Simulation summary

HSE03 run on Rh2AgIn (space group P4/mmm), on the lattice of Rh2ZnIn (remark: without LO-TO splitting) finished: highest Γ-point phonon frequency = 231 cm⁻¹
mBEEF run on Sr2RuH6 (space group Fm-3m) finished: calculated energy band gap = 2.9 eV